crystal  symmetry  method  result
Rh4AsP  R-3m  r²SCAN  CIE L* 76; a* (CIELAB colour) -5; yellowness (b*) 3; CIELAB chroma 6
IrPdLiF<sub>6</sub>  P-31c  HSE06  theoretical direct band gap 2.54 eV
Pt2AuB2  I4/mmm  r²SCAN  11 component of the elastic stiffness tensor in Voigt notation 260 GPa; 12 component of the elastic stiffness tensor in Voigt notation 137 GPa; 13 component of the elastic stiffness tensor in Voigt notation 166 GPa; 33 component of the elastic stiffness tensor in Voigt notation 228 GPa; 44 component of the elastic stiffness tensor in Voigt notation 95.8 GPa; 66 component of the elastic stiffness tensor in Voigt notation 69.0 GPa
K<sub>6</sub>AtCl<sub>5</sub>  C2/m  r2SCAN+rVV10  energy above the convex hull 26 meV atom⁻¹; density 2.61 g/cm³; ΔE<sub>f</sub> with SOC -2.109 eV per atom